1. Fe2Ni5Cu in I4/mmm: r²SCAN mean Bader basin volume V_Bader of Fe 10.3 Å³, mean Bader basin volume V_Bader of Ni 11.3 Å³, mean Bader basin volume V_Bader of Cu 10.9 Å³